Simulation summary

* HfZrO4 (Pc), Mg on Hf's site next to interstitial H, polar orthorhombic phase, Hf and Zr in alternate (001) planes, charge -1, atom: O with 2 Zr at 2.08 to 2.21 Å, 1 Hf at 2.16 Å and 1 Mg at 2.16 Å, 2.2 Å from the defect: HSE06 ΔSCF on r²SCAN geometries (remark: such values missed their lab check) O 1s BE shift referenced to the same crystallographic site in the pristine host -0.61 eV, O 1s core-level shift with respect to the site-averaged pristine bulk value -0.37 eV
* (2×2) phase of fcc-site O on Ir(111) at 1/4 ML coverage, O atom (in C6H5CoO; bonded to C, and to Ir of the surface) of reacted CoCp(CO)2 (split into C6H5CoO (on Ir) and CO (on Ir)), adsorption density 0.98 nm⁻²: PBEsol ΔSCF on r²SCAN+rVV10 geometries (remark: not checked against measurements; other products may be lower) core-level O 1s binding-energy shift (relative to O bonded to C in gaseous CoCp(CO)2, after adding the adsorbate-free surface's work function) -2.16 eV
* Al2O3 on Al0.25Ga0.75N(0001), O atom (bonded to 3 Al at 1.82 to 1.91 Å; 5.2 Å from the defect's centre; 1.4 Å into the amorphous Al2O3 from the interface at the N face (000-1) of Al0.25Ga0.75N) at an O vacancy (charge +2; 2.9 Å into the amorphous Al2O3 from the interface at the N face (000-1) of Al0.25Ga0.75N) in a stack: r²SCAN ΔSCF on HSE06 geometries (remark: atoms' shifts narrowly missed their lab check; one small model of the interface; the glass has partly ordered; includes a wider rearrangement of the stack; atoms move off their sites) XPS binding-energy shift of O 1s from the same atom's defect-free value 2.85 eV
* a-In–Ga–Zn–O with cation ratio In:Ga:Zn = 2:1:1, O atom (of a hydroxyl; neighbours In at 2.07 Å (which has 5 O), Zn at 2.15 Å (4 O); H at 0.976 Å; 0.98 Å from the defect) at an O vacancy holding two H (charge +2; as one H on metal and a hydroxyl; the missing O was bonded to 2 In and 2 Zn; nearest metals Zn at 1.9 Å, In at 2.2 Å, In at 2.2 Å, Zn at 2.6 Å and Zn at 3.5 Å): HSE06 ΔSCF on r²SCAN geometries (remark: a learned potential made the glass; without the cell's charged background, about 0.2 eV higher per unit of positive charge) EB(O 1s) − ⟨EB(O 1s, defect-free film)⟩ 1.21 eV
* diamond cubic Si (No. 227), Ge-O pair (Ge_Si–O_i), charge 0, atom: O with 2 Si at 1.61 Å, part of the defect: HSE06 ΔSCF on r²SCAN geometries (remark: such values missed their lab check; one k-point can split like atoms by about 0.3 eV) O 1s core-level binding energy shift relative to interstitial O in charge state 0 0.02 eV
* InGaZnO4 in a low-density amorphous state at 5.24 g/cm³, O atom (of a hydroxyl; neighbours In at 2.18 Å (which has 3 O), In at 2.38 Å (6 O), In at 2.42 Å (5 O); H at 0.969 Å; 0.97 Å from the defect) at interstitial H (charge -1; as a hydroxyl; nearest metals Ga at 2.6 Å, In at 2.7 Å, In at 2.7 Å, In at 2.9 Å and Zn at 3.0 Å): LAK ΔSCF on r²SCAN geometries (remark: a learned potential made the glass; metals trap two of the electrons, and in HSE06 such forms are almost never as stable as charge +1; includes a lasting rearrangement of the glass; without the cell's charged background, about 0.2 eV higher per unit of positive charge) EB(O 1s) − ⟨EB(O 1s, defect-free film)⟩ 1.13 eV
* amorphous In2O3, O atom (neighbours In at 2.04 Å (which has 6 O), In at 2.05 Å (5 O), In at 2.09 Å (5 O); 2.89 Å from the defect) at an O vacancy holding one H (charge +1; as H on metal; the missing O was bonded to 4 In; nearest metals In at 1.8 Å, In at 2.6 Å, In at 2.6 Å, In at 3.6 Å and In at 3.6 Å): r²SCAN ΔSCF (remark: not checked against measurements; a learned potential made the glass; includes a lasting rearrangement of the glass; without the cell's charged background, about 0.2 eV higher per unit of positive charge) EB(O 1s) − ⟨EB(O 1s, defect-free film)⟩ -0.39 eV
* β-Si3N4, C-O pair (C_Si–O_N), charge -1, on the N site with 3 Si at 1.73 to 1.74 Å, atom: O with 2 Si at 1.63 to 1.64 Å, part of the defect: r²SCAN ΔSCF (remark: such values missed their lab check) O 1s binding energy minus that of oxygen substituting for nitrogen in charge state +1 -2.53 eV, initial-state contribution to the O 1s core-level shift relative to substitutional O on the N site in charge state +1 -2.91 eV, final-state contribution to the O 1s core-level shift relative to O on the N site in charge state +1 0.38 eV
* amorphous Al2O3 on amorphous SiO2, O atom (bonded to 2 Si at 1.67 to 1.81 Å and 1 Al at 1.89 Å; 4.6 Å from the defect's centre; 0.5 Å into the amorphous Al2O3 from the interface) at an O vacancy (charge +2; 1.7 Å into the amorphous SiO2 from the interface) in a stack: HSE06 ΔSCF (remark: atoms' shifts narrowly missed their lab check; one small model of the interface; atoms move off their sites; not converged with the cell's size) core-level shift (CLS) of O 1s from its mean binding energy inside the pristine (defect-free) amorphous Al2O3 3.28 eV
* amorphous Ga2O3, O atom (neighbours Ga at 1.85 Å (which has 4 O), Ga at 1.88 Å (4 O), Ga at 1.92 Å (4 O); 2.38 Å from the defect) at an O vacancy (charge +2; the missing O was bonded to 3 Ga; nearest metals Ga at 2.4 Å, Ga at 2.4 Å, Ga at 3.0 Å, Ga at 3.2 Å and Ga at 3.5 Å): HSE06 ΔSCF on r²SCAN geometries (remark: not checked against measurements; a learned potential made the glass; includes a lasting rearrangement of the glass; without the cell's charged background, about 0.2 eV higher per unit of positive charge) EB(O 1s) − ⟨EB(O 1s, defect-free film)⟩ 0.75 eV
* (111)Si/SiO2 structure, O atom (bonded to 2 Si at 1.59 to 1.78 Å with an angle of 120°; 2.3 Å from the defect's centre; 5.8 Å into the amorphous SiO2 from the interface) at interstitial H (charge -1; 6.0 Å into the amorphous SiO2 from the interface) in a stack: r²SCAN ΔSCF on HSE06 geometries (remark: atoms' shifts narrowly missed their lab check; one small model of the interface) core-level shift (CLS) of O 1s from its mean binding energy inside the pristine (defect-free) amorphous SiO2 -2.51 eV
* TiN(001)/m-ZrO2(010)/TiN(001) (+5.5 O/nm²), O atom (bonded to 4 Zr at 2.16 to 2.46 Å; 2.8 Å from the defect's centre; 4.4 Å into the monoclinic ZrO2(010) from the electrode's outer plane) at Cl on O's site (2.1 Å into the monoclinic ZrO2(010) from the electrode's outer plane) in a stack: r²SCAN ΔSCF (remark: atoms' shifts narrowly missed their lab check; one small model of the interface) XPS binding-energy shift of O 1s from the same atom's defect-free value -0.29 eV
* amorphous-SiO2/β-Ga2O3(010) stack, O atom (bonded to 4 Ga at 1.87 to 2.16 Å; 5.4 Å into the β-Ga2O3 from the interface) in a stack: r²SCAN ΔSCF on HSE06 geometries (remark: atoms' shifts narrowly missed their lab check; one small model of the interface) EB(O 1s) − mean EB(O 1s, β-Ga2O3 interior) 0.12 eV
* monoclinic HfO2, Si-H pair (Si_Hf–H_i), charge -1, atom: O with 3 Hf at 2.06 to 2.11 Å, 2.0 Å from the defect: HSE06 ΔSCF on r²SCAN geometries (remark: such values missed their lab check) O 1s BE shift referenced to the same crystallographic site in the pristine host -1.00 eV, O 1s core-level shift with respect to the site-averaged pristine bulk value -0.74 eV
* (001)Si/Si4O5N2 structure, O atom (bonded to 2 Si at 1.64 Å with an angle of 176°; 1.0 Å from the defect's centre; 1.0 Å into the Si from the interface) at a Si vacancy (charge -2; 0.6 Å into the Si from the interface) in a stack: PBEsol ΔSCF on HSE06 geometries (remark: atoms' shifts narrowly missed their lab check; one small model of the interface; atoms move off their sites; includes this model's interface dipole) core-level shift (CLS) of O 1s from its mean binding energy inside the pristine (defect-free) amorphous Si4O5N2 -1.85 eV, O 1s ΔBE (initial-state part, ref. mean BE inside a-Si4O5N2 without the defect) -0.71 eV, core-hole screening part of the oxygen 1s XPS peak shift from the mean position inside the defect-free amorphous Si4O5N2 layer -1.14 eV
* interface model of orthorhombic Hf0.5Zr0.5O2(100) on a-SiO2, O atom (bonded to 1 Si at 1.67 Å, 1 Hf at 2.14 Å and 1 Zr at 2.19 Å; 2.1 Å from the defect's centre; 0.5 Å into the orthorhombic Hf0.5Zr0.5O2 from the interface) at an O vacancy (charge +2; 0.3 Å into the orthorhombic Hf0.5Zr0.5O2 from the interface) in a stack: PBEsol ΔSCF on HSE06 geometries (remark: atoms' shifts narrowly missed their lab check; one small model of the interface; the alloy is an ordered stand-in; includes a wider rearrangement of the stack; atoms move off their sites; the defect has rebonded away from its first site) XPS binding-energy shift of O 1s from the same atom's defect-free value 1.66 eV, ΔEB^initial(O 1s) vs. the same atom without the defect 1.03 eV, final-state contribution to the O 1s core-level shift relative to the same atom without the defect 0.63 eV
* HfO2/SiO2 gate stack on Si(001), O atom (bonded to 2 Si at 1.59 to 1.65 Å with an angle of 136°; 2.7 Å from the defect's centre; 0.6 Å into the amorphous SiO2 from the SiO2/HfO2 interface nearest the channel's upper face) at an O vacancy (charge 0; 2.7 Å into the amorphous SiO2 from the SiO2/HfO2 interface nearest the channel's upper face) in a stack: r²SCAN ΔSCF on HSE06 geometries (remark: atoms' shifts narrowly missed their lab check; one small model of the interface) XPS binding-energy shift of O 1s from the same atom's defect-free value -0.34 eV
* a-In–Ga–Zn–O with cation ratio In:Ga:Zn = 3:1:2, O atom (neighbours In at 2.08 Å (which has 4 O), In at 2.17 Å (5 O), In at 2.33 Å (6 O), In at 2.35 Å (5 O); 2.71 Å from the defect) at an O vacancy holding one H (charge +1; as H on metal; the missing O was bonded to 3 In and 1 Ga; nearest metals In at 2.0 Å, In at 2.2 Å, In at 2.3 Å, Ga at 2.8 Å and Zn at 3.2 Å): HSE06 ΔSCF on r²SCAN geometries (remark: not checked against measurements; a learned potential made the glass; without the cell's charged background, about 0.2 eV higher per unit of positive charge) EB(O 1s) − ⟨EB(O 1s, defect-free film)⟩ -0.01 eV
* amorphous In-Ga-Zn oxide (In:Ga:Zn = 1:3:2), O atom (neighbours Ga at 1.82 Å (which has 4 O), Zn at 1.87 Å (4 O), Ga at 1.88 Å (3 O); 3.06 Å from the defect) at an O vacancy (charge 0; the missing O was bonded to 3 Ga; nearest metals Ga at 1.4 Å, Ga at 1.7 Å, Ga at 1.9 Å, Zn at 3.5 Å and Zn at 3.5 Å): r²SCAN ΔSCF (remark: not checked against measurements; a learned potential made the glass) EB(O 1s) − ⟨EB(O 1s, defect-free film)⟩ -0.19 eV
* α-quartz SiO2, Ge-vacancy pair (Ge_Si–V_O), charge 0, atom: O with 1 Si at 1.61 Å and 1 Ge at 1.78 Å, 1.8 Å from the defect: HSE06 ΔSCF on r²SCAN geometries (remark: such values missed their lab check) O 1s core-level shift relative to the perfect crystal -0.80 eV
* bilayer of a-SiO2 on top of a-InGaZnO4, O atom (bonded to 1 Si at 1.63 Å, 1 Ga at 1.95 Å and 1 Zn at 1.98 Å; 0.2 Å into the amorphous InGaZnO4 from the interface) in a stack: r²SCAN ΔSCF on HSE06 geometries (remark: atoms' shifts narrowly missed their lab check; one small model of the interface) O 1s CLS vs. mean BE inside a-InGaZnO4 0.53 eV
* clean Ru(0001) surface, O atom (bonded to N, and to Ru of the surface) of intact adsorbed N2O, adsorption density 0.99 nm⁻²: RPBE ΔSCF on r²SCAN+rVV10 geometries (remark: not checked against measurements; at best metastable, as a reacted form is lower) O 1s CLS vs. N-bonded O in gas-phase N2O (WF of the adsorbate-free surface added) -6.57 eV
* amorphous In-Ga-Zn oxide (In:Ga:Zn = 3:1:1), O atom (neighbours In at 2.11 Å (which has 5 O), In at 2.14 Å (6 O), In at 2.18 Å (6 O), In at 2.31 Å (4 O); 2.59 Å from the defect) at an O vacancy (charge 0; the missing O was bonded to 4 In; nearest metals In at 1.9 Å, In at 2.0 Å, In at 2.6 Å, In at 2.6 Å and In at 3.6 Å): HSE06 ΔSCF on r²SCAN geometries (remark: not checked against measurements; a learned potential made the glass) EB(O 1s) − ⟨EB(O 1s, defect-free film)⟩ 0.18 eV
* amorphous In-Zn oxide (In:Zn = 1:1), O atom (neighbours Zn at 1.96 Å (which has 4 O), Zn at 1.98 Å (4 O), In at 2.17 Å (5 O), In at 2.35 Å (6 O); 2.43 Å from the defect) at interstitial H (charge -1; as H on metal; nearest metals Zn at 1.6 Å, In at 1.9 Å, Zn at 2.4 Å, Zn at 2.7 Å and In at 2.8 Å): LAK ΔSCF on r²SCAN geometries (remark: not checked against measurements; a learned potential made the glass; usually not the lowest form at this charge; without the cell's charged background, about 0.2 eV higher per unit of positive charge) EB(O 1s) − ⟨EB(O 1s, defect-free film)⟩ -0.14 eV